compound & symmetry & case & theory & bulk modulus K [GPa] \\
\hline
Li$_8$TiSnO$_8$ & Amm2 & - & MACE-MPA-0 (machine-learned potential) & 81 \\
Mg2Y3Al & P-3m1 & - & DFT (r2SCAN) & 52 \\
FeCo3Pt3 & R3m & - & EAM (force field) & 206 \\
CsLaGe$_2$O$_6$ & P4/mmm & - & SevenNet-0 (machine-learned potential) & 143 \\
Ba$_4$SbTe$_2$Br & I4/mmm & - & DFT (PBEsol) & 29 \\
CBrN & R3m & using the CIN cell parameters & r2SCAN+D3(BJ) & 3 \\
ZrRuFeGe & F$\bar{4}$3m & - & vdW-DF-C09 & 197 \\
InAl5PAs5 & P3m1 & - & SevenNet-0 (machine-learned potential) & 66 \\